Formula; Symmetry; System; Theory; Substitution energy E_sub [eV]
Sn2Pt2S5Se3; Pm; Sb_S (site 2 of 5), 1 in 10; r2SCAN+D3(BJ)-ATM; 1.72